At the HSE06 on r2SCAN geometries level, an In atom (bonded to 6 O; 2.84 Å from the defect) at interstitial H (charge -1; as a hydroxyl; nearest metals Zn at 2.5 Å, In at 2.8 Å, In at 2.8 Å, Ga at 3.0 Å and Ga at 3.1 Å) in amorphous 4:1:1 indium-gallium-zinc oxide (remark: such values missed their lab check, which had only other elements; a learned potential made the glass; it may ionize in a larger cell; metals trap two of the electrons, and in HSE06 such forms are almost never as stable as charge +1) shows a ¹¹⁵In C_Q of 292 MHz.
According to r2SCAN with semicore states, an In atom (bonded to 6 O at 2.10 to 2.31 Å) in a-InZnO (In:Zn = 1:3) (pristine structure from quench run 2) (remark: such values missed their lab check, which had only other elements; a learned potential made the glass) has a ¹¹⁵In C_Q of 181 MHz.
According to HSE06 on r2SCAN geometries, an In atom (bonded to 5 O at 2.04 to 2.17 Å) in amorphous In-Ga-Zn oxide (In:Ga:Zn = 4:2:3) (defect-free, quenched sample 6) (remark: such values missed their lab check, which had only other elements; a learned potential made the glass) has a ¹¹⁵In C_Q of -129 MHz.
At the r2SCAN with semicore states level, an In atom (bonded to 5 O at 2.08 to 2.25 Å) in amorphous 3:1:1 indium-gallium-zinc oxide (pristine structure from quench run 4) (remark: such values missed their lab check, which had only other elements; a learned potential made the glass) shows a ¹¹⁵In C_Q of 336 MHz.
At the LAK on r2SCAN geometries level, an In atom (bonded to 5 O; 3.15 Å from the defect) at an O vacancy holding one H (charge +1; as H on metal; the missing O was bonded to 1 In, 1 Ga and 2 Zn; nearest metals Ga at 1.9 Å, Zn at 2.3 Å, Zn at 2.4 Å, In at 2.5 Å and Zn at 3.2 Å) in am-InGaZnO4 (remark: such values missed their lab check, which had only other elements; a learned potential made the glass) shows a ¹¹⁵In C_Q of 312 MHz.
At the HSE06 on r2SCAN geometries level, an In atom (bonded to 5 O; 2.60 Å from the defect) at interstitial H (charge -1; as H on metal; nearest metals In at 2.0 Å, In at 2.0 Å, In at 2.6 Å, In at 2.8 Å and In at 3.4 Å) in am-In2O3 (remark: such values missed their lab check, which had only other elements; a learned potential made the glass; usually not the lowest form at this charge) shows a ¹¹⁵In C_Q of 82 MHz.
According to DFT (r2SCAN), an In atom (bonded to 5 O; 3.63 Å from the defect) at an O vacancy (charge 0; the missing O was bonded to 3 In; nearest metals In at 1.8 Å, In at 2.3 Å, In at 2.3 Å, In at 3.1 Å and In at 3.6 Å) in amorphous 10:1:1 indium-gallium-zinc oxide (remark: such values missed their lab check, which had only other elements; a learned potential made the glass; it may ionize in a larger cell) has a ¹¹⁵In C_Q of -125 MHz and an EFG asymmetry parameter η of 0.37.
According to HSE06 on r2SCAN geometries, an In atom (bonded to 6 O; 3.68 Å from the defect) at an O vacancy holding two H (charge 0; as two H on metals; the missing O was bonded to 4 In; nearest metals In at 2.1 Å, In at 2.2 Å, In at 2.7 Å, In at 3.0 Å and In at 3.5 Å) in a-InZnO (In:Zn = 2:1) (remark: such values missed their lab check, which had only other elements; a learned potential made the glass; the structure isn't a minimum in HSE06) has a ¹¹⁵In C_Q of -78 MHz.
According to DFT (r2SCAN), an In atom (bonded to 5 O; 3.68 Å from the defect) at interstitial H (charge -1; as a hydroxyl; nearest metals Ga at 2.4 Å, Zn at 2.5 Å, In at 2.6 Å, Zn at 2.7 Å and Ga at 3.1 Å) in amorphous 2:1:1 indium-gallium-zinc oxide (remark: such values missed their lab check, which had only other elements; a learned potential made the glass; metals trap two of the electrons, and in HSE06 such forms are almost never as stable as charge +1; includes a lasting rearrangement of the glass) has a ¹¹⁵In C_Q of -209 MHz and an EFG asymmetry parameter η of 0.45.
At the DFT (r2SCAN) level, an In atom (bonded to 6 O; 3.23 Å from the defect) at interstitial H (charge -1; as H on metal; nearest metals In at 1.8 Å, In at 2.1 Å, Zn at 2.3 Å, In at 3.2 Å and In at 3.3 Å) in amorphous 5:1:3 indium-gallium-zinc oxide (remark: such values missed their lab check, which had only other elements; a learned potential made the glass; usually not the lowest form at this charge; includes a lasting rearrangement of the glass) shows a ¹¹⁵In C_Q of 108 MHz and an EFG asymmetry parameter η of 0.71.
At the LAK on r2SCAN geometries level, an In atom (bonded to 6 O; 2.50 Å from the defect) at interstitial H (charge -1; as a hydroxyl; nearest metals In at 2.4 Å, In at 2.5 Å, Ga at 2.8 Å, In at 2.9 Å and In at 3.0 Å) in a-InGaO (In:Ga = 1:1) (remark: such values missed their lab check, which had only other elements; a learned potential made the glass; it may ionize in a larger cell; metals trap two of the electrons, and in HSE06 such forms are almost never as stable as charge +1; includes a lasting rearrangement of the glass) shows a ¹¹⁵In C_Q of -115 MHz.
According to HSE06 on r2SCAN geometries, an In atom (bonded to 5 O; 2.85 Å from the defect) at interstitial H (charge +1; as a hydroxyl; nearest metals Zn at 2.3 Å, Zn at 2.4 Å, In at 2.6 Å, In at 2.6 Å and In at 2.8 Å) in amorphous 3:1:2 indium-gallium-zinc oxide (remark: such values missed their lab check, which had only other elements; a learned potential made the glass) has a ¹¹⁵In C_Q of 219 MHz.
According to HSE06 on r2SCAN geometries, an In atom (bonded to 6 O; 3.76 Å from the defect) at an O vacancy holding two H (charge 0; as two H on metals; the missing O was bonded to 2 In and 1 Zn; nearest metals Zn at 1.9 Å, In at 2.0 Å, In at 2.1 Å, In at 3.1 Å and In at 3.4 Å) in a-InZnO (In:Zn = 1:1) (remark: such values missed their lab check, which had only other elements; a learned potential made the glass; includes a lasting rearrangement of the glass) has a ¹¹⁵In C_Q of 160 MHz.
According to HSE06 on r2SCAN geometries, an In atom (bonded to 6 O; 3.78 Å from the defect) at interstitial H (charge -1; as H on metal; nearest metals In at 1.8 Å, Ga at 1.8 Å, Zn at 2.8 Å, Ga at 3.0 Å and In at 3.1 Å) in amorphous 2:3:1 indium-gallium-zinc oxide (remark: such values missed their lab check, which had only other elements; a learned potential made the glass; usually not the lowest form at this charge) has a ¹¹⁵In C_Q of 198 MHz.
According to HSE06 on r2SCAN geometries, an In atom (bonded to 6 O; 2.12 Å from the defect) at an O vacancy (charge +2; the missing O was bonded to 1 In and 2 Ga; nearest metals Ga at 2.1 Å, In at 2.1 Å, Ga at 2.2 Å, Ga at 2.6 Å and Ga at 3.4 Å) in a-InGaO (In:Ga = 1:2) (remark: such values missed their lab check, which had only other elements; a learned potential made the glass; includes a lasting rearrangement of the glass) has a ¹¹⁵In C_Q of -116 MHz.
At the LAK on r2SCAN geometries level, an In atom (bonded to 6 O at 2.12 to 2.27 Å) in amorphous 2:2:1 indium-gallium-zinc oxide (pristine structure from quench run 1) (remark: such values missed their lab check, which had only other elements; a learned potential made the glass) shows a ¹¹⁵In C_Q of 165 MHz.